Calculations on Ta3TiVC5 (I4mm) with PBEsol yield an elastic stiffness c33 of 712.6 GPa, an elastic stiffness c44 of 185.7 GPa, a Hill-averaged Poisson ratio of 0.215, a vL (polycrystal) of 7.456 km s⁻¹, a shear sound speed (polycrystalline) of 4.490 km s⁻¹ and a Debye temperature from elastic constants of 677.5 K. Calculations on TaWMo2P4 (P3m1) with PBEsol yield an elastic stiffness c33 of 496.1 GPa, an elastic stiffness c44 of 195.8 GPa, a Hill-averaged Poisson ratio of 0.249, a vL (polycrystal) of 6.607 km s⁻¹, a shear sound speed (polycrystalline) of 3.818 km s⁻¹ and a Debye temperature from elastic constants of 517.7 K. With PBEsol, we obtain for PdCu4Zn5 (P4/mmm) an elastic stiffness c33 of 147.3 GPa, an elastic stiffness c44 of 94.59 GPa and a Hill-averaged Poisson ratio of 0.386. With r2SCAN, we obtain for Sc4FeZn3 (#123) an elastic stiffness c33 of 117.4 GPa, an elastic stiffness c44 of 69.88 GPa, a Hill-averaged Poisson ratio of 0.269, a vL (polycrystal) of 5.536 km s⁻¹, a shear sound speed (polycrystalline) of 3.112 km s⁻¹ and a Debye temperature from elastic constants of 396.5 K. Calculations on Y4RuNi3 (P4/mmm) with PBEsol yield an elastic stiffness c33 of 160.7 GPa, an elastic stiffness c44 of 37.67 GPa, a Hill-averaged Poisson ratio of 0.312, a vL (polycrystal) of 4.723 km s⁻¹, a shear sound speed (polycrystalline) of 2.471 km s⁻¹ and a Debye temperature from elastic constants of 310.4 K. With PBEsol, we obtain for Sc2CoAl4Ge2 (#139) an elastic stiffness c33 of 222.2 GPa, an elastic stiffness c44 of 51.01 GPa, a Hill-averaged Poisson ratio of 0.243, a vL (polycrystal) of 6.522 km s⁻¹, a shear sound speed (polycrystalline) of 3.799 km s⁻¹ and a Debye temperature from elastic constants of 492.2 K. Calculations on Hf4GaGeC2 (P-6m2) with PBEsol yield an elastic stiffness c33 of 279.8 GPa, an elastic stiffness c44 of 114.5 GPa, a Hill-averaged Poisson ratio of 0.220, a vL (polycrystal) of 5.103 km s⁻¹, a shear sound speed (polycrystalline) of 3.057 km s⁻¹ and a Debye temperature from elastic constants of 402.1 K. Calculations on SrAlSi2 (#164) with PBEsol yield an elastic stiffness c33 of 82.62 GPa, an elastic stiffness c44 of 42.15 GPa and a Hill-averaged Poisson ratio of 0.253. Calculations on V4GaGeC2 (P-6m2) with PBEsol yield an elastic stiffness c33 of 324.4 GPa, an elastic stiffness c44 of 161.6 GPa, a Hill-averaged Poisson ratio of 0.235, a vL (polycrystal) of 7.407 km s⁻¹, a shear sound speed (polycrystalline) of 4.361 km s⁻¹ and a Debye temperature from elastic constants of 636.6 K. Calculations on Rh3NiAl6 (#156) with PBEsol yield an elastic stiffness c33 of 280.4 GPa, an elastic stiffness c44 of 65.45 GPa, a Hill-averaged Poisson ratio of 0.310, a vL (polycrystal) of 6.402 km s⁻¹, a shear sound speed (polycrystalline) of 3.360 km s⁻¹ and a Debye temperature from elastic constants of 455.5 K. With PBEsol, we obtain for ordered Hf0.5Ti1.5Al (#164) an elastic stiffness c33 of 217.3 GPa, an elastic stiffness c44 of 71.35 GPa and a Hill-averaged Poisson ratio of 0.256. With r2SCAN, we obtain for Sc2IrNi3 (#166) an elastic stiffness c33 of 291.3 GPa, an elastic stiffness c44 of 67.50 GPa, a Hill-averaged Poisson ratio of 0.326, a vL (polycrystal) of 5.483 km s⁻¹, a shear sound speed (polycrystalline) of 2.784 km s⁻¹ and a Debye temperature from elastic constants of 384.0 K.